Computed values

rhombohedral ZnSn3S4 in R3m by r2SCAN+rVV10 → calculated band gap 1.7 eV
BeTe in P63mc by HSE → calculated least direct gap 3.69 eV [experiment: BeTe (F-43m): smallest direct gap = 4.2 eV]
cubic CsRb2TaS4 in P2_13 by HSE → volume 35 Å³ per atom
K2NaAu3Bi2 in R3m by r2SCAN+rVV10 → shear modulus 13 GPa, Young's modulus 33 GPa
LiCuAl2Se4 in Pc by r2SCAN+rVV10 → formation energy -1.0 eV per atom
orthorhombic Ni3BH2 in Cmcm by r²SCAN → volume 7 Å³ per atom
TaRuSb in F-43m by HSE → calculated least direct gap 2.61 eV
orthorhombic MnFe2SiN4 in P222_1 by r²SCAN → density 4.88 g/cm³, energy above competing phases 41 meV/atom, cohesive energy 5.10 eV/atom, states at Fermi level 0.10 per eV per atom
monoclinic Hf5Rh2Au4Sn6 in Cm by r²SCAN → formation energy -0.6 eV per atom
hexagonal CaTmNiGe3 in P6/mmm, spin-restricted by r²SCAN → density 6.76 g/cm³, states at Fermi level 0.40 per eV per atom
Mn2Ge3O8 in C2/m, double counting: following, kelvin: 600 by PBEsol+DMFT at 600 K, paramagnetic → gap of the paramagnet by DMFT 3.9 eV, paramagnet's largest lasting local moment along one axis by DMFT 4.9 μB, largest instantaneous local moment along one axis by DMFT 4.88 μB
rhombohedral CaMg4GeSb2 in R-3m by HSE → calculated band gap 0.9 eV
trigonal BaWON2 in P3_1 by r²SCAN → density 8.65 g/cm³, cohesive energy 6.05 eV/atom
tetragonal Mn5Co2PtAs2 in P4_2/mmc by r²SCAN → volume 14 Å³ per atom
Cu5F14 in P-1 by r²SCAN → density 4.39 g/cm³, energy above competing phases 3 meV/atom, cohesive energy 3.36 eV/atom
Pb2MnTeO6 in Fm-3m by r2SCAN+U → formation energy -1.5 eV per atom
triclinic KMoS2 in P-1, spin-restricted by r²SCAN → volume 20 Å³ per atom
orthorhombic potassium tribromide (KBr3) in Pnma by GGA-PBE → density 3.20 g/cm³, energy above competing phases -40 meV/atom, cohesive energy 2.18 eV/atom
tetragonal Fe2OF4 in I-42m by r2SCAN+U → formation energy -2.3 eV per atom
orthorhombic Li5CoN2 in Pmmm by r²SCAN → density 2.38 g/cm³, cohesive energy 3.16 eV/atom
triclinic KTaSiS5 in P-1 by r2SCAN+rVV10 → density 3.62 g/cm³, cohesive energy 4.81 eV/atom
hexagonal LuCo3Be2 in P6/mmm by r²SCAN → net magnetic moment 0.6 μB per atom
monoclinic RbAgHfTe3 in P2_1/m by GGA-PBE → density 6.23 g/cm³, energy above competing phases -34 meV/atom, cohesive energy 3.60 eV/atom
rhombohedral CaAgCuF6 in R-3 by r²SCAN (remark: the magnetic order is undecided) → largest atomic moment 1.21 μB, magnetisation 0.00 T, lead of parallel spins over the best other order -1 meV per magnetic atom